{"compound": "Li2ZrN2", "space_group": "P-3m1", "system": "+1.5% uniaxial strain along [11-20]", "method": "GW (G0W0 from PBE)", "theoretical smallest direct gap [eV]": 3.332}
{"compound": "monoclinic Fe5Ni2", "space_group": "C2/m", "method": "GGA-PBE", "density of states within about 0.2 eV of the Fermi level [states/eV per atom]": 1.016, "spin polarisation near the Fermi level [%]": -18.25, "largest spin moment on one atom [μB]": 2.399}
{"compound": "ZrTiO4", "space_group": "Cmmm", "method": "SevenNet-l3i5+D3(BJ) (machine-learned potential)", "volume [Å³ per atom]": 11.8}
{"compound": "monoclinic C8Si7Zr", "space_group": "Pm", "method": "GGA-PBE", "volume [Å³ per atom]": 11.3}
{"compound": "rock-salt cadmium(II) selenide", "system": "under uniaxial strain of +1.2% in the [111] direction", "method": "PW91", "mean Fermi velocity [10⁵ m/s]": 4.171, "energy relative to the unstrained cell [meV/atom]": 0.693, "uniaxial stress, positive in tension [GPa]": 0.808}
{"compound": "alpha-silver antimony disulfide", "space_group": "C2/c", "system": "under uniaxial strain of +0.75% in the [001] direction", "method": "GGA-PBE", "hole mass (harmonic mean over directions) [m_e]": 1.035, "energy relative to the unstrained cell [meV/atom]": 0.122, "uniaxial stress, positive in tension [GPa]": 0.230}
{"compound": "orthorhombic As3B4Bi5In4", "space_group": "Pmm2", "method": "PBE+D3(BJ)", "remark": "doubtful: it includes the strain energy of another functional's geometry", "formation energy [eV per atom]": 0.47}
{"compound": "hexagonal In2SSe", "space_group": "P-6m2", "method": "PBEsol+D3(BJ)", "remark": "doubtful: it includes the strain energy of another functional's geometry", "formation energy [eV per atom]": -0.50}
{"compound": "trigonal silicon(IV) oxide (SiO2)", "space_group": "P3_221", "system": "at 9 GPa", "method": "CHGNet 0.3.0 (machine-learned potential)", "enthalpy relative to the P3121 structure [meV/atom]": 0.000}
{"compound": "cubic GeO4Sn", "space_group": "F-43m", "method": "GGA-PBEsol", "density [g/cm³]": 2.872, "mean distance to the nearest neighbour [Å]": 1.755, "lattice constant a [Å]": 8.390, "mean distance from the Sn site to its 4 nearest neighbours [Å]": 1.909}
{"compound": "hexagonal mercury monoxide", "system": "(0001) plane strained biaxially by +1.5%", "method": "GW (G0W0 from PBE)", "theoretical band gap [eV]": 2.23, "measured": "unstrained HgO (montroydite, Pnma): band gap 1.9 eV"}
{"compound": "trigonal GaInO6Sc2", "space_group": "P-3m1", "system": "under uniaxial strain of -1.5% in the [11-20] direction", "method": "GGA-PBE", "hole mass (harmonic mean over directions) [m_e]": 0.674, "energy relative to the unstrained cell [meV/atom]": 0.642, "uniaxial stress, positive in tension [GPa]": -1.085}
{"compound": "SrZnSn2O6", "space_group": "R3", "method": "GGA-PBEsol", "bulk modulus [GPa]": 122}
{"compound": "tetragonal Ge2SnSr", "space_group": "P4/mmm", "system": "at 0.5 GPa", "method": "r²SCAN", "volume [Å³ per atom]": 24.0}
{"compound": "molybdenum(IV) telluride (MoTe2)", "system": "ultrathin sheet", "method": "GGA-PBEsol", "ionization energy [eV]": 4.90}
{"compound": "monoclinic Al4As5Ga", "space_group": "Cm", "system": "under uniaxial strain of -3% in the [001] direction", "method": "r²SCAN", "longest distance from As to its first shell of neighbours [Å]": 2.455, "mean transverse strain [%]": 0.615}